Computed values

## KLaSn<sub>2</sub>O<sub>6</sub> (P4/mmm, #123)
DFT (PBE) results
volume: 13.8 Å³/atom

## LaNiSi (I41md), neutral Si-on-Ni antisite, 30-atom cell
DFT (PBE) results
density of electronic states g(E) within roughly 0.4 eV on either side of the Fermi level: 0.783 states/eV per atom

## monoclinic Cu<sub>2</sub>GeS<sub>3</sub>, (010) slab, film thickness 17.0 Å
DFT (PBE) results
E<sub>surf</sub>: 0.38 J/m^2

## zinc-blende GeC (F-43m, #216)
DFT (PBEsol) results
calculated E<sub>g</sub>: 1.54 eV